Simulation summary

AM05 gives TcPt3O6 in Cmmm (-3% biaxial strain in the (010) plane) (remark: doubtful: the result may owe much to the strain of another method's geometry) a density of states within about 0.2 eV of the Fermi energy of 0.481 states/eV per atom.

As measured, LiFeO2 (I41/amd) has an ordered moment of 4.5 μB (tetragonal, for Fe, 77 K). DFT (r2SCAN) predicts that LiFeO2 in I41/amd has a density of states within about 0.2 eV of the Fermi energy of 0.190 states/eV per atom, a spin polarisation in the vicinity of the Fermi level of -5.23 % and a largest on-site spin moment of 4.078 Bohr magnetons.

PET-OMat-S+D3(BJ) (machine-learned potential) gives Be2Mg5Se3Te4 in R3m an arithmetic mean of the Voigt and Reuss shear moduli of 15.23 GPa, a modulus of elasticity (Hill average) of 41.22 GPa, a second-order elastic constant C11 of 71.38 GPa, a second-order elastic constant C12 of 33.11 GPa, a second-order elastic constant C13 of 30.42 GPa and a second-order elastic constant C33 of 92.01 GPa.

r²SCANh gives Mg3S2Se in Cm (remark: doubtful: it includes the strain energy of another functional's geometry) an energy relative to the Cc ordering of 2.607 meV per atom.

hybrid DFT (HSE06) predicts that Ag2KPCl6 in R3 (biaxial ε∥ = +2%, (0001) plane) has a length of lattice vector a of 7.478 Å, a unit cell dimension c of 19.94 Å, a theoretical density of 2.572 g/cm3, a mean NN distance of 2.416 Å, a shortest Ag nearest-neighbour distance of 2.507 Å and a d_max from Ag to its first coordination shell of 3.359 Å.

PET-MAD-S 1.6 (machine-learned potential) gives Al5BNP3As2 in Pm (-1% biaxial strain in the (100) plane) a strain energy per atom of 2.222 meV per atom and a direction-averaged in-plane stress σip (positive for tension) of -2.012 GPa.

SevenNet-0 (machine-learned potential) predicts that Cs4RbAuO2S in P4/mmm has an arithmetic mean of the Voigt and Reuss shear moduli of 8.76 GPa, a modulus of elasticity (Hill average) of 22.82 GPa, a second-order elastic constant C11 of 34.31 GPa, a second-order elastic constant C12 of 8.40 GPa, a second-order elastic constant C13 of 11.46 GPa and a second-order elastic constant C33 of 43.96 GPa.

MEAM (force field) predicts that Al6NiTi in C2/m (C2/m ordering, 83% unlike pairs) (remark: doubtful: it relaxed to a cell whose proportions differ from the given one's by over 8%) has a bulk elastic modulus of 119 GPa.

DFT (r2SCAN) predicts that Sn2Ag2SiGeSe8 in C2 (biaxial ε∥ = -3%, (010) plane) has a volume of 29 Å^3/atom.

vdW-DF-C09 predicts that Ga2In4PtLa in P4/mmm (biaxial ε∥ = +3%, (001) plane) has a density of states within about 0.2 eV of the Fermi energy of 0.355 states/eV per atom.

PET-MAD-S 1.6 (machine-learned potential) predicts that AuNaTe in P6_3/mmc has a bulk elastic modulus of 35 GPa.

HSEsol gives MnCo5Ga4 in P4/mmm a magnetization M of 0.8 μB per atom.

DFT-LDA gives InK2H5 in P4/mmm a bulk elastic modulus of 21 GPa.

PBEsol+D3 gives K2NiF4-type Ca2GeO4 in I4/mmm (+0.75% biaxial strain in the (100) plane) an average electron effective mass of 0.41 m_0.

DFT (r2SCAN) predicts that Co4Fe3Si in I4_1/amd has a calculated band gap of 0.0 eV.

DFT (PBEsol) gives Rh8Ge in I4/mmm ((110) in-plane biaxial strain of +3%, no out-of-plane cell relaxation) a density of states within about 0.2 eV of the Fermi energy of 1.581 states/eV per atom, a strain energy per atom of 40.29 meV per atom and a direction-averaged in-plane stress σip (positive for tension) of 14.51 GPa.

DFT (r2SCAN) gives FeAs3O7 in C222_1 (remark: not the ground state; doubtful: it relaxed to a cell whose proportions differ from the given one's by over 8%) a heat of formation of -1.1 eV atom⁻¹.

rVV10 predicts that C4H2N2S4 in P2_1/c (at 4.5 gigapascals) has a density of states within about 0.4 eV of the Fermi energy of 0.208 states/eV per atom.

DFT (r2SCAN) gives HfGeO4 in Cmmm (biaxial ε∥ = -3.6%, (100) plane) a strong optical absorption onset E_onset at 10 μm⁻¹ of 5.664 eV, a R at 589 nm of 12.32 %, an index of refraction at 589 nm of 2.082, an optical constant k at λ = 589 nm of 0.000 and an optical constant k at λ = 193 nm of 0.456.

optB88-vdW predicts that CdO in Fm-3m has a density of states within about 0.2 eV of the Fermi energy of 0.235 states/eV per atom and a mean carrier speed at the Fermi energy of 2.221 10⁵ m/s.

rev-vdW-DF2 gives Zn4ScZr in P6_3mc (cell parameters taken from ScAgZn4) a density of states within about 0.4 eV of the Fermi energy of 0.953 states/eV per atom.

DFT (r2SCAN) gives Ca3BaS4 in P4/mmm a second-order elastic constant C33 of 122.0 GPa, a second-order elastic constant C44 of 27.96 GPa, a Poisson's ratio (Hill) of 0.236, a longitudinal acoustic velocity (polycrystalline average) of 5.737 km s⁻¹, an isotropic aggregate VS of 3.374 km s⁻¹ and a Debye temperature from elastic constants of 375.4 K.

GLLB-SC predicts that beta-KrF2 in P42/mnm (at 2 GPa) (remark: doubtful) has an average electron effective mass of 1.48 m_0.

HISS gives Y2ScZn6Al6 in Fmmm (+1.2% uniaxial strain along [001]) a volume of 18 Å^3/atom.